Relaxed structures from a DFT study of these cases:
- (cyclopentadienyl)tris(dimethylamido)hafnium adsorbed on 4H-SiC(0001), with one H on each top Si atom
- the reaction Si-H* + HfCp(NMe2)3 → Si-Hf(C5H5)(NMe2)2* + HNMe2 (HfCp(NMe2)3 = (cyclopentadienyl)tris(dimethylamido)hafnium) on 4H-SiC(0001), with one H on each top Si atom
- the reaction Si-H* + HfCp(NMe2)3 → Si-NMe2* + HfH(C5H5)(NMe2)2 (HfCp(NMe2)3 = (cyclopentadienyl)tris(dimethylamido)hafnium) on 4H-SiC(0001), with one H on each top Si atom

They can include metastable forms and reference structures, such as a clean host or a free molecule. Learned potentials proposed many of the starting structures, and made any amorphous part.

A slab (C59H47HfN3Si48), relaxed in r2SCAN+rVV10 with the first 36 atoms held:
158
Lattice="10.6518 0 0 -5.3259 9.2248 0 0 0 32.5" pbc="T T F"
H 0 0 6
H 5.326 0 6
H 2.663 1.537 6
H 7.989 1.537 6
H 0 3.075 6
H 5.326 3.075 6
H -2.663 4.612 6
H 2.663 4.612 6
H 0 6.15 6
H 5.326 6.15 6
H -2.663 7.687 6
H 2.663 7.687 6
C 0 0 7.098
C 5.326 0 7.098
C 2.663 1.537 7.098
C 7.989 1.537 7.098
C 0 3.075 7.098
C 5.326 3.075 7.098
C -2.663 4.612 7.098
C 2.663 4.612 7.098
C 0 6.15 7.098
C 5.326 6.15 7.098
C -2.663 7.687 7.098
C 2.663 7.687 7.098
Si 3.551 0 7.729
Si 8.876 0 7.729
Si 0.888 1.537 7.729
Si 6.214 1.537 7.729
Si -1.775 3.075 7.729
Si 3.551 3.075 7.729
Si 0.888 4.612 7.729
Si 6.214 4.612 7.729
Si -1.775 6.15 7.729
Si 3.551 6.15 7.729
Si -4.438 7.687 7.729
Si 0.888 7.687 7.729
C 3.551 0 9.617
C 8.877 0 9.617
C 0.888 1.537 9.617
C 6.214 1.538 9.617
C -1.775 3.075 9.617
C 3.551 3.075 9.617
C 0.888 4.612 9.617
C 6.214 4.613 9.617
C -1.775 6.15 9.617
C 3.551 6.15 9.617
C -4.438 7.687 9.617
C 0.888 7.687 9.617
Si 0 0 10.246
Si 5.326 0 10.245
Si 2.663 1.538 10.246
Si 7.989 1.538 10.246
Si 0 3.075 10.247
Si 5.326 3.075 10.245
Si -2.663 4.613 10.246
Si 2.663 4.612 10.246
Si 0 6.149 10.245
Si 5.327 6.15 10.246
Si -2.663 7.687 10.246
Si 2.663 7.687 10.246
C 0 0 12.13
C 5.327 0 12.128
C 2.663 1.537 12.13
C 7.99 1.538 12.129
C 0 3.075 12.132
C 5.327 3.075 12.128
C -2.662 4.613 12.13
C 2.663 4.612 12.129
C 0 6.149 12.128
C 5.327 6.15 12.13
C -2.663 7.687 12.129
C 2.664 7.687 12.129
Si 1.775 0 12.764
Si 7.102 0 12.763
Si -0.887 1.537 12.766
Si 4.438 1.537 12.762
Si 1.776 3.075 12.767
Si 7.102 3.074 12.763
Si -0.887 4.612 12.765
Si 4.439 4.612 12.761
Si -3.55 6.15 12.766
Si 1.776 6.15 12.763
Si -0.887 7.687 12.762
Si 4.439 7.687 12.765
C 1.775 -0.001 14.654
C 7.102 0 14.655
C -0.888 1.537 14.66
C 4.439 1.538 14.654
C 1.777 3.075 14.662
C 7.102 3.074 14.655
C -0.887 4.613 14.658
C 4.439 4.612 14.651
C -3.549 6.151 14.659
C 1.776 6.151 14.654
C -0.887 7.687 14.652
C 4.439 7.687 14.659
Si 0.002 -0.001 15.277
Si 5.326 -0.001 15.266
Si 2.664 1.534 15.277
Si 7.988 1.537 15.275
Si 0 3.075 15.276
Si 5.325 3.076 15.266
Si 2.665 4.615 15.271
Si 7.988 4.612 15.273
Si 5.326 6.148 15.271
Si 0.001 6.151 15.272
Si -2.66 7.69 15.276
Si 2.663 7.688 15.274
H 0.006 0 16.768
H 2.671 1.513 16.767
H 7.982 1.537 16.767
H -0.006 3.077 16.768
H 5.324 3.086 16.757
H 2.674 4.633 16.76
H 7.983 4.602 16.764
H 5.317 6.136 16.761
H 0.005 6.155 16.763
H -2.645 7.707 16.765
H 2.658 7.687 16.765
H -0.005 9.22 16.754
H 1.893 3.134 18.402
H 5.327 1.605 18.513
H -2.032 6.103 18.487
H 6.462 7.238 18.471
H 3.578 2.975 18.9
H 0.414 8.211 18.86
C 2.554 3.002 19.271
C 5.43 1.103 19.463
H 0.15 1.865 19.518
C -1.93 6.409 19.54
C -4.012 7.549 19.511
C 0.329 8.946 19.646
H -4.531 8.499 19.657
H -0.867 6.462 19.774
N -2.593 7.667 19.796
H 2.439 3.907 19.892
N 2.216 1.806 20.01
H -2.366 5.598 20.145
H 6.159 6.8 20.16
C 0.814 1.878 20.398
Hf 3.344 0.2 20.642
C 5.359 1.71 20.742
H 0.604 2.81 20.945
H 5.18 2.757 20.938
H 0.539 1.046 21.047
C 0.39 8.693 21.035
H 0.533 7.729 21.504
C 5.539 0.7 21.714
H -3.161 7.086 22.395
N -2.834 9.151 22.476
H 5.528 0.837 22.785
H 2.697 1.972 22.914
C -3.213 7.908 23.109
C 2.419 1.034 23.405
H -4.241 7.958 23.502
H 1.399 1.161 23.799
H -2.559 7.662 23.961
H 3.085 0.896 24.271

A slab (C59H47HfN3Si48), relaxed in r2SCAN+rVV10 with the first 36 atoms held:
158
Lattice="10.6518 0 0 -5.3259 9.2248 0 0 0 32.5" pbc="T T F"
H 0 0 6
H 5.326 0 6
H 2.663 1.537 6
H 7.989 1.537 6
H 0 3.075 6
H 5.326 3.075 6
H -2.663 4.612 6
H 2.663 4.612 6
H 0 6.15 6
H 5.326 6.15 6
H -2.663 7.687 6
H 2.663 7.687 6
C 0 0 7.098
C 5.326 0 7.098
C 2.663 1.537 7.098
C 7.989 1.537 7.098
C 0 3.075 7.098
C 5.326 3.075 7.098
C -2.663 4.612 7.098
C 2.663 4.612 7.098
C 0 6.15 7.098
C 5.326 6.15 7.098
C -2.663 7.687 7.098
C 2.663 7.687 7.098
Si 3.551 0 7.729
Si 8.876 0 7.729
Si 0.888 1.537 7.729
Si 6.214 1.537 7.729
Si -1.775 3.075 7.729
Si 3.551 3.075 7.729
Si 0.888 4.612 7.729
Si 6.214 4.612 7.729
Si -1.775 6.15 7.729
Si 3.551 6.15 7.729
Si -4.438 7.687 7.729
Si 0.888 7.687 7.729
C 3.551 0 9.617
C 8.876 0 9.617
C 0.888 1.537 9.617
C 6.214 1.537 9.617
C -1.775 3.075 9.617
C 3.551 3.075 9.617
C 0.888 4.612 9.617
C 6.214 4.612 9.616
C -1.775 6.15 9.617
C 3.551 6.15 9.617
C -4.438 7.687 9.617
C 0.888 7.687 9.617
Si 0 0 10.246
Si 5.326 0 10.246
Si 2.663 1.538 10.246
Si 7.989 1.537 10.246
Si 0.001 3.074 10.246
Si 5.326 3.075 10.245
Si -2.663 4.612 10.245
Si 2.663 4.612 10.247
Si 5.326 6.15 10.246
Si 0.001 6.15 10.246
Si -2.662 7.687 10.246
Si 2.663 7.687 10.247
C 0 0 12.129
C 5.326 0 12.13
C 2.663 1.538 12.129
C 7.989 1.537 12.13
C 0.001 3.074 12.129
C 5.326 3.076 12.129
C -2.663 4.612 12.128
C 2.663 4.612 12.131
C 5.326 6.15 12.13
C 0.001 6.15 12.129
C -2.662 7.687 12.129
C 2.663 7.687 12.13
Si 1.776 0 12.762
Si 7.102 0 12.765
Si -0.887 1.538 12.765
Si 4.438 1.538 12.762
Si 1.775 3.075 12.766
Si 7.101 3.075 12.763
Si -0.887 4.612 12.761
Si 4.438 4.613 12.766
Si -3.551 6.15 12.763
Si 1.775 6.15 12.766
Si -0.887 7.687 12.764
Si 4.438 7.687 12.764
C -0.888 4.612 14.648
C 1.776 0 14.653
C 7.101 0 14.658
C -0.887 1.537 14.659
C 4.438 1.539 14.652
C 1.775 3.075 14.66
C 7.101 3.075 14.654
C 4.438 4.613 14.659
C 1.775 6.15 14.659
C -3.55 6.15 14.656
C -0.886 7.687 14.658
C 4.439 7.687 14.656
Si 5.325 0.003 15.271
Si 2.664 1.536 15.271
Si 7.988 1.538 15.273
Si -0.003 3.078 15.275
Si 5.326 3.075 15.273
Si -2.66 4.612 15.265
Si 2.663 4.613 15.278
Si -0.002 6.146 15.276
Si 5.327 6.15 15.276
Si -2.662 7.689 15.268
Si 2.664 7.687 15.274
Si -5.324 9.223 15.272
H 5.318 0.02 16.76
H 2.672 1.524 16.761
H 7.983 1.541 16.765
H -0.019 3.098 16.765
H 5.328 3.072 16.764
H -2.651 4.607 16.753
H 2.663 4.615 16.77
H -0.01 6.123 16.766
H 5.33 6.151 16.767
H -2.664 7.699 16.759
H 2.671 7.689 16.765
H -5.317 9.214 16.762
H 0.772 7.734 18.401
H -0.64 1.514 18.46
H 1.52 2.677 18.465
H -2.684 6.228 18.529
H 7.56 3.608 18.869
H -0.914 7.586 18.902
C 0.111 7.609 19.271
C -0.747 1.804 19.516
C 1.334 2.948 19.515
C -2.78 5.722 19.478
H 2.511 6.458 19.522
H 8.841 1.853 19.745
H 1.853 3.892 19.702
C 7.649 4.34 19.657
N -0.087 3.059 19.795
H 0.232 8.516 19.887
N 0.445 6.416 20.015
H -0.313 0.985 20.113
H 1.809 2.175 20.14
C 1.848 6.484 20.401
Hf -0.688 4.814 20.65
C -2.702 6.324 20.759
H 2.063 7.421 20.939
C 7.595 4.081 21.046
H -2.525 7.371 20.958
H 2.118 5.657 21.06
H 7.457 3.116 21.511
C -2.876 5.31 21.729
H 0.488 2.465 22.397
N 0.169 4.532 22.481
H -2.861 5.444 22.801
H -0.027 6.578 22.921
C 0.537 3.286 23.114
C 0.24 5.637 23.413
H 1.561 3.33 23.517
H 1.257 5.756 23.817
H -0.126 3.04 23.959
H -0.436 5.501 24.272

A slab (C59H47HfN3Si48), relaxed in r2SCAN+rVV10 with the first 36 atoms held:
158
Lattice="10.6518 0 0 -5.3259 9.2248 0 0 0 32.5" pbc="T T F"
H 0 0 6
H 5.326 0 6
H 2.663 1.537 6
H 7.989 1.537 6
H 0 3.075 6
H 5.326 3.075 6
H -2.663 4.612 6
H 2.663 4.612 6
H 0 6.15 6
H 5.326 6.15 6
H -2.663 7.687 6
H 2.663 7.687 6
C 0 0 7.098
C 5.326 0 7.098
C 2.663 1.537 7.098
C 7.989 1.537 7.098
C 0 3.075 7.098
C 5.326 3.075 7.098
C -2.663 4.612 7.098
C 2.663 4.612 7.098
C 0 6.15 7.098
C 5.326 6.15 7.098
C -2.663 7.687 7.098
C 2.663 7.687 7.098
Si 3.551 0 7.729
Si 8.876 0 7.729
Si 0.888 1.537 7.729
Si 6.214 1.537 7.729
Si -1.775 3.075 7.729
Si 3.551 3.075 7.729
Si 0.888 4.612 7.729
Si 6.214 4.612 7.729
Si -1.775 6.15 7.729
Si 3.551 6.15 7.729
Si -4.438 7.687 7.729
Si 0.888 7.687 7.729
C 3.551 0 9.616
C 8.876 0 9.617
C 0.888 1.537 9.617
C 6.214 1.538 9.617
C -1.775 3.075 9.617
C 3.551 3.075 9.617
C 0.888 4.612 9.617
C 6.214 4.612 9.617
C -1.775 6.149 9.617
C 3.551 6.15 9.617
C -4.438 7.687 9.617
C 0.888 7.687 9.617
Si 0 -0.001 10.246
Si 5.326 0 10.246
Si 2.664 1.537 10.246
Si 7.989 1.538 10.246
Si 0 3.075 10.246
Si 5.326 3.075 10.247
Si -2.663 4.612 10.246
Si 2.664 4.612 10.246
Si 0 6.149 10.246
Si 5.326 6.15 10.246
Si -2.663 7.687 10.245
Si 2.663 7.687 10.246
C 5.326 0 12.129
C 2.664 1.537 12.129
C 7.989 1.538 12.129
C 0 3.075 12.129
C 5.327 3.075 12.131
C -2.663 4.612 12.13
C 2.664 4.612 12.129
C 0 6.149 12.129
C 5.325 6.15 12.129
C -2.662 7.687 12.128
C 2.663 7.687 12.13
C -5.326 9.224 12.13
Si 1.776 0 12.762
Si 7.101 0 12.764
Si -0.888 1.537 12.762
Si 4.439 1.537 12.765
Si 1.776 3.075 12.762
Si 7.102 3.075 12.766
Si -0.888 4.612 12.765
Si 4.439 4.612 12.766
Si -3.551 6.15 12.762
Si 1.775 6.149 12.763
Si -0.887 7.687 12.763
Si 4.439 7.686 12.766
C 1.777 -0.001 14.654
C 7.1 0.001 14.655
C -0.888 1.537 14.653
C 4.439 1.537 14.657
C 1.777 3.074 14.654
C 7.102 3.076 14.661
C -0.887 4.611 14.658
C 4.439 4.612 14.658
C 1.775 6.148 14.654
C -3.552 6.15 14.65
C -0.887 7.687 14.656
C 4.438 7.686 14.662
Si 0.002 0.001 15.27
Si 5.326 0 15.274
Si 2.663 1.537 15.271
Si 7.99 1.537 15.273
Si 0.002 3.072 15.269
Si 5.326 3.075 15.277
Si -2.664 4.617 15.275
Si 2.663 4.612 15.273
Si 0.001 6.149 15.272
Si 5.329 6.148 15.279
Si -2.664 7.685 15.268
Si 2.659 7.687 15.271
H 0.011 0.014 16.76
H 5.325 0 16.765
H 2.662 1.538 16.763
H 7.997 1.529 16.765
H 0.013 3.058 16.758
H 5.321 3.074 16.768
H -2.671 4.644 16.763
H 2.659 4.613 16.764
H 0.003 6.15 16.764
H 5.343 6.14 16.77
H -2.668 7.673 16.758
H 2.639 7.686 16.76
H -1.053 4.165 18.386
H 4.189 7.6 18.368
H 7.356 3.29 18.488
H -3.233 9.008 18.643
H -1.036 7.491 18.735
H 5.292 8.708 19.188
H 3.911 5.277 19.263
C 4.609 7.875 19.346
C -1.164 4.5 19.427
C 7.277 3.658 19.521
C -2.74 8.667 19.541
H -0.504 5.355 19.576
C -1.576 7.872 19.589
H 6.223 3.88 19.705
N -2.537 4.826 19.736
N 5.266 6.753 19.979
H 3.767 8.239 19.958
H -0.796 3.677 20.062
H 7.564 2.827 20.185
C 4.285 5.704 20.208
Hf -3.444 6.446 20.601
H 4.702 4.895 20.81
H 3.411 6.099 20.75
C -1.263 7.636 20.949
C -3.15 8.928 20.872
H 1.308 0.273 21.17
H -0.437 7.047 21.321
C -2.234 8.294 21.744
H 8.233 4.057 22.344
N 6.795 5.579 22.403
H 5.292 6.985 22.826
H -2.274 8.298 22.822
C 7.536 4.516 23.046
C 5.86 6.193 23.323
H 6.862 3.731 23.422
H 5.137 5.457 23.707
H -2.538 4.88 23.911
H 6.364 6.634 24.197

A slab (C59H47HfN3Si48), relaxed in r2SCAN+rVV10 with the first 36 atoms held:
158
Lattice="10.6518 0 0 -5.3259 9.2248 0 0 0 32.5" pbc="T T F"
H 0 0 6
H 5.326 0 6
H 2.663 1.537 6
H 7.989 1.537 6
H 0 3.075 6
H 5.326 3.075 6
H -2.663 4.612 6
H 2.663 4.612 6
H 0 6.15 6
H 5.326 6.15 6
H -2.663 7.687 6
H 2.663 7.687 6
C 0 0 7.098
C 5.326 0 7.098
C 2.663 1.537 7.098
C 7.989 1.537 7.098
C 0 3.075 7.098
C 5.326 3.075 7.098
C -2.663 4.612 7.098
C 2.663 4.612 7.098
C 0 6.15 7.098
C 5.326 6.15 7.098
C -2.663 7.687 7.098
C 2.663 7.687 7.098
Si 3.551 0 7.729
Si 8.876 0 7.729
Si 0.888 1.537 7.729
Si 6.214 1.537 7.729
Si -1.775 3.075 7.729
Si 3.551 3.075 7.729
Si 0.888 4.612 7.729
Si 6.214 4.612 7.729
Si -1.775 6.15 7.729
Si 3.551 6.15 7.729
Si -4.438 7.687 7.729
Si 0.888 7.687 7.729
C 3.551 0 9.617
C 8.877 0 9.617
C 0.888 1.537 9.617
C 6.214 1.537 9.617
C -1.775 3.075 9.617
C 3.551 3.075 9.617
C 0.888 4.612 9.617
C 6.214 4.612 9.617
C -1.775 6.15 9.617
C 3.551 6.15 9.617
C -4.438 7.687 9.617
C 0.888 7.687 9.617
Si 0 0 10.246
Si 5.326 0 10.246
Si 2.663 1.537 10.246
Si 7.989 1.537 10.246
Si 0 3.075 10.246
Si 5.326 3.075 10.246
Si -2.663 4.612 10.246
Si 2.663 4.612 10.246
Si 0 6.15 10.246
Si 5.326 6.15 10.246
Si -2.663 7.687 10.246
Si 2.663 7.687 10.246
C 0 0 12.13
C 5.326 0 12.129
C 2.663 1.537 12.129
C 7.989 1.537 12.129
C 0 3.075 12.129
C 5.326 3.075 12.129
C -2.663 4.612 12.129
C 2.663 4.612 12.129
C 0 6.15 12.129
C 5.326 6.15 12.13
C -2.663 7.687 12.13
C 2.664 7.687 12.13
Si 1.775 0 12.765
Si 7.101 0 12.763
Si -0.887 1.538 12.765
Si 4.438 1.537 12.764
Si 1.776 3.074 12.762
Si 7.101 3.075 12.763
Si -0.888 4.613 12.762
Si 4.439 4.612 12.764
Si -3.551 6.15 12.765
Si 1.776 6.149 12.764
Si -0.888 7.687 12.764
Si 4.439 7.688 12.765
C 1.775 0 14.658
C 7.101 0 14.653
C -0.888 1.539 14.659
C 4.438 1.538 14.657
C 1.776 3.073 14.651
C 7.101 3.074 14.654
C -0.888 4.613 14.653
C 4.438 4.612 14.657
C -3.551 6.15 14.658
C 1.776 6.149 14.657
C -0.887 7.688 14.656
C 4.439 7.688 14.658
Si 0 0.001 15.277
Si 5.327 0 15.271
Si 2.663 1.538 15.274
Si 7.988 1.537 15.272
Si 0.002 3.078 15.271
Si 5.326 3.075 15.273
Si 2.662 4.609 15.272
Si 7.989 4.611 15.269
Si 0 6.149 15.27
Si 5.326 6.15 15.276
Si -2.663 7.688 15.277
Si 2.663 7.688 15.272
H -0.001 0.003 16.769
H 5.329 0.001 16.762
H 2.663 1.54 16.764
H 7.979 1.535 16.762
H 0.011 3.095 16.76
H 5.328 3.076 16.764
H 2.658 4.595 16.76
H 7.987 4.599 16.759
H 0.001 6.145 16.761
H 5.326 6.149 16.767
H -2.66 7.689 16.767
H 2.661 7.697 16.762
H -1.298 2.532 18.536
H -1.85 5.813 18.511
H 1.844 6.214 18.578
H 1.067 2.283 18.772
H 0.035 7.701 18.814
H 3.44 5.543 18.909
C 2.648 6.191 19.318
C -1.61 6.329 19.428
H 3.07 7.208 19.389
C -1.369 2.889 19.575
H 8.437 3.574 19.637
C -0.61 7.314 19.589
C 0.973 2.598 19.823
N -0.139 3.521 20.001
H 1.915 3.059 20.124
H 9.05 2.008 20.194
H 0.833 1.683 20.419
N 2.174 5.701 20.593
C -2.222 6.117 20.686
Hf 0.196 5.307 20.938
H -3.02 5.421 20.9
C -0.602 7.71 20.949
H 4.037 4.873 21.145
H 0.056 8.446 21.388
C 3.274 5.57 21.526
C -1.601 6.973 21.625
H 3.782 6.533 21.697
H 2.921 5.192 22.485
H -0.128 2.674 22.619
H -1.841 7.041 22.676
N 0.287 4.71 22.88
C 0.032 3.394 23.423
H 0.718 6.67 23.518
C 0.5 5.681 23.932
H 0.876 3.042 24.035
H -0.859 3.386 24.071
H 1.354 5.402 24.567
H -0.377 5.778 24.592

A slab (C59H47HfN3Si48), relaxed in r2SCAN+rVV10 with the first 36 atoms held:
158
Lattice="10.6518 0 0 -5.3259 9.2248 0 0 0 32.5" pbc="T T F"
H 0 0 6
H 5.326 0 6
H 2.663 1.537 6
H 7.989 1.537 6
H 0 3.075 6
H 5.326 3.075 6
H -2.663 4.612 6
H 2.663 4.612 6
H 0 6.15 6
H 5.326 6.15 6
H -2.663 7.687 6
H 2.663 7.687 6
C 0 0 7.098
C 5.326 0 7.098
C 2.663 1.537 7.098
C 7.989 1.537 7.098
C 0 3.075 7.098
C 5.326 3.075 7.098
C -2.663 4.612 7.098
C 2.663 4.612 7.098
C 0 6.15 7.098
C 5.326 6.15 7.098
C -2.663 7.687 7.098
C 2.663 7.687 7.098
Si 3.551 0 7.729
Si 8.876 0 7.729
Si 0.888 1.537 7.729
Si 6.214 1.537 7.729
Si -1.775 3.075 7.729
Si 3.551 3.075 7.729
Si 0.888 4.612 7.729
Si 6.214 4.612 7.729
Si -1.775 6.15 7.729
Si 3.551 6.15 7.729
Si -4.438 7.687 7.729
Si 0.888 7.687 7.729
C 3.551 0 9.617
C 8.877 0 9.617
C 0.888 1.537 9.617
C 6.214 1.537 9.617
C -1.775 3.075 9.617
C 3.551 3.075 9.617
C 0.888 4.612 9.617
C 6.214 4.612 9.617
C -1.775 6.15 9.617
C 3.551 6.15 9.617
C -4.438 7.687 9.617
C 0.888 7.687 9.617
Si 0 0 10.246
Si 5.327 0 10.246
Si 2.663 1.538 10.246
Si 7.989 1.537 10.246
Si 0 3.075 10.246
Si 5.326 3.075 10.246
Si -2.663 4.612 10.246
Si 2.663 4.612 10.246
Si 0 6.15 10.245
Si 5.326 6.15 10.246
Si -2.663 7.687 10.246
Si 2.663 7.688 10.246
C 0 0 12.129
C 5.327 0 12.13
C 2.663 1.538 12.129
C 7.989 1.537 12.13
C 0.001 3.075 12.13
C 5.326 3.075 12.129
C -2.662 4.612 12.128
C 2.663 4.612 12.129
C 0 6.15 12.128
C 5.326 6.15 12.129
C -2.663 7.687 12.13
C 2.663 7.688 12.129
Si 1.775 0.001 12.764
Si 7.102 0 12.766
Si -0.887 1.537 12.763
Si 4.439 1.538 12.764
Si 1.776 3.074 12.765
Si 7.101 3.075 12.763
Si -0.888 4.612 12.764
Si 4.439 4.612 12.764
Si -3.551 6.149 12.763
Si 1.775 6.15 12.761
Si -0.887 7.688 12.764
Si 4.439 7.687 12.764
C 1.775 0.001 14.656
C 7.102 0 14.661
C -0.887 1.537 14.655
C 4.439 1.537 14.654
C 1.776 3.074 14.658
C 7.101 3.076 14.654
C -0.888 4.613 14.657
C 4.439 4.612 14.658
C 7.101 6.149 14.654
C 1.774 6.151 14.651
C -0.888 7.688 14.656
C 4.44 7.687 14.655
Si 0 0.001 15.272
Si 5.325 0.001 15.276
Si 2.666 1.537 15.276
Si 7.99 1.54 15.271
Si 0 3.075 15.273
Si 5.327 3.072 15.275
Si -2.663 4.612 15.274
Si 2.662 4.615 15.268
Si 5.327 6.149 15.275
Si 0.001 6.15 15.27
Si -2.665 7.686 15.268
Si 2.665 7.684 15.272
H -0.001 0.002 16.764
H 5.315 0.007 16.767
H 2.677 1.53 16.767
H 7.996 1.555 16.761
H -0.007 3.073 16.764
H 5.334 3.061 16.765
H -2.664 4.613 16.765
H 2.655 4.629 16.757
H 0.007 6.15 16.763
H 5.328 6.15 16.766
H -2.673 7.682 16.756
H 2.671 7.666 16.761
H 7.456 0.081 18.391
H 1.84 3.151 18.436
H 4.075 4.089 18.544
H -1.123 7.678 18.552
H -3.397 9.069 18.734
H 0.981 8.113 19.001
C 1.647 8.921 19.301
H 7.617 2.294 19.459
C 1.963 2.818 19.477
C -1.622 7.952 19.469
H 1.33 1.944 19.626
C 4.155 3.721 19.577
C -2.826 8.681 19.564
N 3.345 2.531 19.785
H 5.213 3.526 19.77
H 2.449 8.488 19.922
N 6.268 0.744 20.007
H 1.573 3.628 20.114
H 3.841 4.543 20.241
C 7.217 1.792 20.354
Hf 4.308 0.932 20.622
C -1.181 7.654 20.782
H 8.078 1.375 20.9
C -3.134 8.84 20.936
H 6.758 2.546 20.995
H -0.281 7.117 21.044
H 1.341 0.142 21.343
C -2.119 8.199 21.69
H 3.242 3.304 22.397
N 4.653 1.758 22.456
H -2.065 8.15 22.767
H 6.115 0.309 22.881
C 3.923 2.826 23.102
C 5.566 1.114 23.378
H 4.606 3.595 23.494
H 6.308 1.826 23.77
H 3.33 2.462 23.956
H 5.042 0.683 24.246

A slab (C59H47HfN3Si48), relaxed in r2SCAN+rVV10 with the first 36 atoms held:
158
Lattice="10.6518 0 0 -5.3259 9.2248 0 0 0 32.5" pbc="T T F"
H 0 0 6
H 5.326 0 6
H 2.663 1.537 6
H 7.989 1.537 6
H 0 3.075 6
H 5.326 3.075 6
H -2.663 4.612 6
H 2.663 4.612 6
H 0 6.15 6
H 5.326 6.15 6
H -2.663 7.687 6
H 2.663 7.687 6
C 0 0 7.098
C 5.326 0 7.098
C 2.663 1.537 7.098
C 7.989 1.537 7.098
C 0 3.075 7.098
C 5.326 3.075 7.098
C -2.663 4.612 7.098
C 2.663 4.612 7.098
C 0 6.15 7.098
C 5.326 6.15 7.098
C -2.663 7.687 7.098
C 2.663 7.687 7.098
Si 3.551 0 7.729
Si 8.876 0 7.729
Si 0.888 1.537 7.729
Si 6.214 1.537 7.729
Si -1.775 3.075 7.729
Si 3.551 3.075 7.729
Si 0.888 4.612 7.729
Si 6.214 4.612 7.729
Si -1.775 6.15 7.729
Si 3.551 6.15 7.729
Si -4.438 7.687 7.729
Si 0.888 7.687 7.729
C 3.551 0 9.617
C 8.877 0 9.617
C 0.888 1.537 9.617
C 6.214 1.537 9.617
C -1.775 3.075 9.616
C 3.551 3.075 9.617
C 0.888 4.612 9.617
C 6.214 4.612 9.617
C -1.775 6.15 9.617
C 3.551 6.15 9.617
C -4.438 7.687 9.617
C 0.888 7.687 9.617
Si 0.001 0 10.245
Si 5.326 0 10.246
Si 2.664 1.537 10.246
Si 7.989 1.537 10.246
Si 0 3.075 10.245
Si 5.326 3.075 10.247
Si -2.663 4.612 10.245
Si 2.664 4.613 10.246
Si 0.001 6.15 10.246
Si 5.326 6.149 10.246
Si -2.662 7.687 10.246
Si 2.663 7.687 10.246
C 0.001 0 12.129
C 5.326 0 12.13
C 2.664 1.537 12.129
C 7.989 1.538 12.129
C 0 3.075 12.128
C 5.326 3.075 12.131
C -2.663 4.611 12.129
C 2.664 4.613 12.129
C 0.001 6.15 12.13
C 5.326 6.149 12.129
C -2.662 7.687 12.129
C 2.663 7.687 12.129
Si 1.777 0 12.764
Si 7.102 0 12.764
Si -0.887 1.537 12.763
Si 4.439 1.537 12.766
Si 1.776 3.075 12.761
Si 7.102 3.075 12.766
Si -0.887 4.612 12.763
Si 4.438 4.612 12.766
Si -3.55 6.149 12.762
Si 1.776 6.15 12.765
Si -0.887 7.687 12.765
Si 4.439 7.687 12.762
C 1.776 3.075 14.648
C 1.777 0 14.658
C 7.102 0.001 14.655
C -0.887 1.537 14.656
C 4.438 1.537 14.659
C 7.102 3.074 14.659
C -0.887 4.612 14.655
C 4.438 4.612 14.661
C -3.55 6.148 14.652
C 1.776 6.15 14.659
C -0.887 7.687 14.657
C 4.439 7.687 14.652
Si 5.327 0 15.274
Si 2.662 1.541 15.276
Si 7.99 1.537 15.276
Si 0.003 3.075 15.266
Si 5.326 3.074 15.279
Si -2.662 4.612 15.273
Si 2.661 4.609 15.276
Si 0 6.149 15.274
Si 5.328 6.151 15.27
Si -2.663 7.683 15.271
Si 2.665 7.689 15.271
Si -5.325 9.223 15.268
H 7.994 1.536 16.767
H 2.654 1.564 16.766
H 0.012 3.077 16.754
H 5.326 3.072 16.77
H -2.66 4.616 16.765
H 2.645 4.589 16.765
H -0.004 6.147 16.766
H 5.337 6.165 16.76
H -2.67 7.666 16.759
H 2.672 7.7 16.761
H 0.009 9.222 16.765
H 5.325 9.214 16.759
H -1.878 9.162 18.394
H 0.008 1.45 18.549
H 4.206 5.047 18.456
H 2.046 6.184 18.461
H 1.77 0.093 18.917
H -0.396 4.074 18.866
C 2.8 0.073 19.272
H 5.204 1.234 19.469
C -0.082 1.965 19.494
C 4.03 4.758 19.502
C 1.944 5.891 19.518
C -0.303 3.349 19.661
H 4.553 3.813 19.668
N 2.611 4.639 19.79
H 0.881 5.836 19.751
H -2.397 8.398 19.897
N 3.146 1.275 19.997
H 4.508 5.521 20.137
H 2.376 6.711 20.114
C 4.555 1.211 20.359
Hf 2.018 2.877 20.64
C 0.004 1.375 20.78
H 4.781 0.278 20.897
H 0.182 0.33 20.988
H 4.836 2.042 21.009
C -0.348 3.621 21.048
H -0.484 4.591 21.504
C -0.164 2.398 21.741
H 3.155 5.22 22.41
N 2.889 3.145 22.465
H -0.14 2.275 22.813
H 2.739 1.09 22.88
C 3.23 4.391 23.114
C 2.994 2.029 23.381
H 4.259 4.367 23.507
H 4.019 1.925 23.771
H 2.569 4.607 23.968
H 2.328 2.14 24.252
